Computed values

[SevenNet-0 (machine-learned potential)] BaSr2Ti3O9 (P-3m1): arithmetic mean of the Voigt and Reuss shear moduli = 98.15 GPa, Young's modulus (Voigt–Reuss–Hill average) = 245.4 GPa, elastic constant C11 = 297.3 GPa, elastic constant C12 = 98.51 GPa, elastic constant C13 = 96.75 GPa, elastic constant C33 = 296.5 GPa
[PET-MAD-S 1.6 (machine-learned potential)] Pt2Ga3Sn (R3m): arithmetic mean of the Voigt and Reuss shear moduli = 16.91 GPa, Young's modulus (Voigt–Reuss–Hill average) = 48.07 GPa, elastic constant C11 = 127.7 GPa, elastic constant C12 = 91.59 GPa, elastic constant C13 = 90.60 GPa, elastic constant C33 = 117.8 GPa
[PET-OMat-S (machine-learned potential)] In3P2As (P3m1): arithmetic mean of the Voigt and Reuss shear moduli = 29.29 GPa, Young's modulus (Voigt–Reuss–Hill average) = 74.37 GPa, elastic constant C11 = 98.79 GPa, elastic constant C12 = 34.25 GPa, elastic constant C13 = 27.76 GPa, elastic constant C33 = 106.5 GPa
[GFN1-xTB (tight binding)] Al5P4As (R3m): arithmetic mean of the Voigt and Reuss shear moduli = 35.92 GPa, Young's modulus (Voigt–Reuss–Hill average) = 91.85 GPa, elastic constant C11 = 124.8 GPa, elastic constant C12 = 45.24 GPa, elastic constant C13 = 37.11 GPa, elastic constant C33 = 133.5 GPa
[MACE-MPA-0 (machine-learned potential)] CoCuAl (I4mm): arithmetic mean of the Voigt and Reuss shear moduli = 64.19 GPa, Young's modulus (Voigt–Reuss–Hill average) = 168.7 GPa, elastic constant C11 = 188.3 GPa, elastic constant C12 = 135.7 GPa, elastic constant C13 = 131.5 GPa, elastic constant C33 = 184.9 GPa
[PBE] zinc-blende GaP (F-43m): arithmetic mean of the Voigt and Reuss shear moduli = 50.76 GPa, Young's modulus (Voigt–Reuss–Hill average) = 124.7 GPa, elastic constant C11 = 124.7 GPa, elastic constant C12 = 52.46 GPa, elastic constant C44 = 63.76 GPa; vs observed: shear modulus 56.5 GPa, Young's modulus 140 GPa, C11 141.2 GPa (single crystal, 300 K), C12 62.53 GPa (zincblende, single crystal, 300 K, n-type, 1-8e16 cm-3), C44 71.6 GPa (293 K)
[MACE-MPA-0 (machine-learned potential)] Sr2NbSnO6 (P4/mmm): arithmetic mean of the Voigt and Reuss shear moduli = 72.07 GPa, Young's modulus (Voigt–Reuss–Hill average) = 182.9 GPa, elastic constant C11 = 227.8 GPa, elastic constant C12 = 106.4 GPa, elastic constant C13 = 65.18 GPa, elastic constant C33 = 259.9 GPa
[PBEsol] rutile-type magnesium difluoride, using the FeF2 cell parameters: arithmetic mean of the Voigt and Reuss shear moduli = 43.87 GPa, Young's modulus (Voigt–Reuss–Hill average) = 108.9 GPa, elastic constant C11 = 106.8 GPa, elastic constant C12 = 64.63 GPa, elastic constant C13 = 39.77 GPa; vs observed: unstrained MgF2 (P42/mnm): shear modulus 53.9 GPa, Young's modulus 114 GPa (polycrystal, hot-pressed), C13 62 GPa (single crystal); unstrained MgF2 (tetragonal, P42/mnm): C11 137 GPa (single crystal, 298 K), C12 87 GPa (single crystal, 298 K)
[PBE] GaAlP2 (P3m1): arithmetic mean of the Voigt and Reuss shear moduli = 47.84 GPa, Young's modulus (Voigt–Reuss–Hill average) = 119.5 GPa, elastic constant C11 = 149.6 GPa, elastic constant C12 = 51.07 GPa, elastic constant C13 = 35.37 GPa
[PET-MAD-S 1.6 (machine-learned potential)] orthorhombic iron diselenide: arithmetic mean of the Voigt and Reuss shear moduli = 90.80 GPa, Young's modulus (Voigt–Reuss–Hill average) = 216.3 GPa, ν_VRH = 0.191, polycrystalline longitudinal sound velocity = 5.765 km/s, transverse acoustic velocity vT in polycrystalline form = 3.562 km/s, elastic Debye temperature θD = 459.1 K; vs observed: Debye temperature 366 K (calorimetric, low-temperature limit)
[r²SCAN] wurtzite aluminium nitride: arithmetic mean of the Voigt and Reuss shear moduli = 134.4 GPa, Young's modulus (Voigt–Reuss–Hill average) = 332.8 GPa, elastic constant C11 = 412.1 GPa, elastic constant C12 = 139.6 GPa, elastic constant C13 = 104.1 GPa; vs observed: shear modulus 137 GPa (ceramic, 298 K, hot-pressed), Young's modulus 310 GPa (hexagonal), C11 410 GPa, C12 149 GPa (wurtzite, 298 K), C13 100 GPa
[PET-OMat-S (machine-learned potential)] RuPdSi2 (P21): arithmetic mean of the Voigt and Reuss shear moduli = 74.34 GPa, Young's modulus (Voigt–Reuss–Hill average) = 198.0 GPa, ν_VRH = 0.332, polycrystalline longitudinal sound velocity = 6.035 km/s, transverse acoustic velocity vT in polycrystalline form = 3.027 km/s, elastic Debye temperature θD = 424.6 K